Computed values

compound; symmetry; case; functional; remark; result; observed
Pb8SeS7; -; 2D sheet; PBEsol; -; ionization potential 4.39 eV; -
BC2N; P2221, no. 17; ε_biaxial = -0.8%, strain plane (010); PBE0; -; "computed widest gap near the Fermi level 4.118 eV; computed gap between filled and empty levels 4.118 eV"; unstrained BC2N (phase not stated): band gap = 2.0 eV
cadmium chloride; -; Sb incorporated on the Cd sublattice in a sheet, 8.33% Sb doping; PBEsol; -; ionization potential 4.41 eV; -
orthorhombic ZnGeN2; Pna21; (100) surface, 13.5 Å film; MACE-MPA-0 (machine-learned potential); -; surface energy 1.51 J/m²; -
rutile hafnium oxide; P42/mnm, no. 136; (100) facet, film thickness 4.9 Å; PBEsol; -; electron affinity 3.54 eV; HfO2 (phase not stated): electron affinity = 2.7 eV
Hf2TiVN4; P2/m, no. 10; Sn incorporated on the vanadium sublattice, 1-in-4 replacement; PBEsol; -; "density of states within about 0.4 eV of the Fermi level 0.386 states/eV per atom; spin polarisation near the Fermi level -0.46 %; net spin moment of the cell 1.674 μB; largest spin moment on one atom 1.467 μB"; -
ScVAl2; Pmmm, no. 47; (110) facet, film thickness 6.9 Å; RPBE; -; density of states within about 0.2 eV of the Fermi level 1.265 states/eV per atom; -
Zr4C3N; Pm-3m, no. 221; -; PET-OMat-S (machine-learned potential); -; volume 12.8 Å³ per atom; -
YSc3AlInN6; Pmm2, no. 25; -; PBEsol; doubtful: the cell and its end members may not have kept one structure; energy of mixing from YSc3In2N6 and YSc3Al2N6 in the Pmm2 structure 38.09 meV/atom; -
gamma-HMnO2; P21/c; -; PBEsol; -; largest spin moment on one atom 2.987 μB; -
CuAu-ordered InGaSb2; P-4m2; -; r2SCAN; doubtful: it includes the strain energy of another functional's geometry; energy of mixing from InSb and GaSb in the F-43m structure 17.85 meV/atom; -
GaAl2Sb3; P3m1, no. 156; (11-20) facet, film thickness 4.4 Å; HSE06@PBE; -; computed band gap 1.88 eV; -
K2Au3; Immm, no. 71; (100) facet, film thickness 7.3 Å; PBEsol; doubtful; density of states within about 0.2 eV of the Fermi level 0.358 states/eV per atom; -
CoNi4Al5; P4/m; (110) surface, 9.1 Å film; MACE-MPA-0 (machine-learned potential); -; surface energy 2.19 J/m²; -
Ga6Te2SSe3; -; 2D sheet; r2SCAN+D3(BJ); doubtful; ionization potential 5.79 eV; -
Ge7Si; Pmn21; -; GFN1-xTB (tight binding); -; computed gap between filled and empty levels 0.026 eV; -
Hf2N2S; P63/mmc, no. 194; (11-20) facet, film thickness 7.1 Å; revPBE; -; ionization potential 5.87 eV; -
TiPI; P3m1; sheet, 2 layers; r2SCAN; doubtful; electron affinity 3.77 eV; -
NbWCN; Pmm2, no. 25; neutral C-on-N antisite defect, 32 atoms/cell; PBE; -; density of states within about 0.4 eV of the Fermi level 0.163 states/eV per atom; -
α-tin monoxide; P4/nmm, no. 129; 2D sheet, 2-layer; PBE+D3(BJ); -; cleavage energy 0.58 J/m²; -
NaAgClBr; R3m; (11-20) surface, 6.2 Å film; HSE06; -; computed smallest direct gap 3.897 eV; -
C54 titanium digermanide; Fddd, no. 70; (100) facet, film thickness 6.2 Å; MACE-MPA-0 (machine-learned potential); -; surface energy 1.47 J/m²; -
α-zinc diphosphide; P43212, no. 96; (001) facet, film thickness 9.2 Å; PET-MAD-S 1.6 (machine-learned potential); -; surface energy 0.64 J/m²; -
A15 Ta3Sb; -; -; r2SCAN; -; "Poisson's ratio (Hill average) 0.299; longitudinal speed of sound in a polycrystal 4.641 km/s; transverse speed of sound in a polycrystal 2.484 km/s; elastic Debye temperature 313.1 K"; -